* dissociation of adsorbed MoF2 into MoF* and F* on Si-terminated Mo3Si(110): rev-vdW-DF2 dTS(Mo-F), breaking bond 1.99 Å, magnitude of the TS imaginary frequency with the slab atoms held fixed 104 cm⁻¹, q_Bader(ads) at the TS -0.23 e, ZPE correction to Ea,fwd -0.01 eV
* formation of MoNF4* and HF* from Mo(HF)NF4* on the Mo/N-terminated (001) facet of β-phase Mo2N: rev-vdW-DF2 dTS(Mo-F), breaking bond 3.12 Å, magnitude of the TS imaginary frequency with the slab atoms held fixed 27 cm⁻¹, q_Bader(ads) at the TS -2.22 e, ZPE correction to Ea,fwd -0.01 eV
* MoF4* dissociation to MoF3* + F* at the (321) surface of molybdenum: rev-vdW-DF2 dTS(Mo-F), breaking bond 2.57 Å, magnitude of the TS imaginary frequency with the slab atoms held fixed 109 cm⁻¹, q_Bader(ads) at the TS -1.65 e, ZPE correction to Ea,fwd -0.02 eV
* splitting of chemisorbed MoF5 into adsorbed MoF4 and a fluorine adatom on Si-terminated MoSi2(112) with the tetragonal structure: rev-vdW-DF2 (remark: further bonds break past the saddle) dTS(Mo-F), breaking bond 2.96 Å, magnitude of the TS imaginary frequency with the slab atoms held fixed 45 cm⁻¹, q_Bader(ads) at the TS -2.00 e, ZPE correction to Ea,fwd -0.01 eV
* MoF6* + H* -> MoF5* + HF* step on the Si-terminated Mo5Si3(110) slab: rev-vdW-DF2 (remark: a much lower path may exist; DFT didn't follow the whole path) dTS(Mo-F), breaking bond 2.06 Å, length of the forming F-H bond in the transition state 1.27 Å, magnitude of the TS imaginary frequency with the slab atoms held fixed 963 cm⁻¹, q_Bader(ads) at the TS -1.59 e, ZPE correction to Ea,fwd -0.08 eV